First-principles data

## Si(100)-(2×1)-H phase with all dimers doubly occupied as H–Si–Si–H, band of the bend of SiH bonded to three Si (4 modes per cell) at the reacting site before the step Si-H* + HfCp(NMe2)3 → Si-Hf(C5H5)(NMe2)2* + HNMe2, 1.2 nm² cell
r2SCAN+rVV10 results
remark: not checked against measurements; this method's intensities are noisy on Si and Ge, and weak ones by twofold or more
out-of-plane IR intensity per cell: 1.5 km/mol

## α-cristobalite SiO2(101) with 4.9 single silanols per nm², band of the bend of OH bonded to Si (mixed with the Si-O stretch of OH bonded to Si; motion of the slab's own bonds; 2 modes per cell) at the reacting site after the step O-Hf(C5H5)(NMe2)2* → O-HfH(C5H5)(NMe2)* + MeN=CH2 (earlier: HfCp(NMe2)3 binds at O-H and loses NMe2 as HNMe2), 1.6 nm² cell
PBEsol results
remark: not checked against measurements; the product may have lower forms
out-of-plane IR intensity per cell: 3.2 km/mol